gas-phase dissociative electron attachment e⁻ + LaCl2(NEtMe) → LaCl(NEtMe)⁻ + Cl; CCSD(T)//ωB97X-D3(BJ) (remark: not checked against measurements); thermochemical threshold at 0 K: 4.27 eV
adsorbate-free rutile-type SnO₂(110), ordered monolayer of the alcohol C12H26O (R-OH → RO* + H*, R = dodecyl, H* on a surface anion), 2.33 molecules/nm², 1 per cell; rev-vdW-DF2 (remark: this kind of calculation missed its lab check; sensitive to the slab's thickness; such changes were mostly too negative); ΔWF upon coating (vacuum-level offset, band bending not included): -1.24 eV
adsorbed cyclo[C(CH₃)(SiI₃)CHCHCHCH] → adsorbed methylcyclopentadienyl + adsorbed SiI₃ on ZrSi₂(021), Si-terminated, axes c < a < b; optB88-vdW//rev-vdW-DF2 (remark: not checked against measurements); reaction energy at infinite separation of the adsorbed species: -1.26 eV
titanium trialuminide (Al₃Ti) in I4/mmm, #139, free-standing [100] nanowire (d = 1.29 nm), Al3Ti-type (D022), 32 atoms per axial period, composition Al₂₄Ti₈; PBEsol on rescaled r2SCAN geometries; density of states at the Fermi level: 0.707 states/(eV atom)